DFT results

ZrSnO4 [Pmmm, orthorhombic] | AM05 (remark: doubtful: it includes the strain energy of another functional's geometry) | relative energy E_rel (reference: I41md ordering): -36.06 meV atom⁻¹